rev-vdW-DF2 predicts that SnCaO₂ (P4mm, No. 99) has an electron effective mass of 0.38 electron masses.

r²SCAN gives CsCl-type ZnY a bulk modulus of 66 GPa. Measurements on it find a bulk modulus of 62 GPa.